First-principles data

| Crystal | System | Functional | Remark | Result |
|---|---|---|---|---|
| alpha-quartz SiO₂ | S_O-B_Si pair, charge 0, C1 symmetry, local vibrational mode: the highest of 4, mainly a stretch of O-B | DFT (r2SCAN) | its lab check passed, but had no case like this | ν_harm 1327 cm^-1; harmonic LVM frequency for ¹⁰B instead of ¹¹B at the defect B site 1358 cm^-1; harmonic frequency ω with an O atom 1.37 Å away from the defect's B labeled as ¹⁸O instead of ¹⁶O 1305 cm^-1 |
| otherwise H-terminated Si(001)-2×1 | band of the scissor of SiH2 bonded to two Si (one mode per cell) at the reacting site before the step Cl* + H* → HCl(g) (with one atom from each of two neighbouring top atoms that aren't dimerised (SiH-Cl and SiH-H); each site atom also has an outer H), lateral cell size 2.4 nm² | rev-vdW-DF2 | - | ν̃_harm 874 cm^-1 |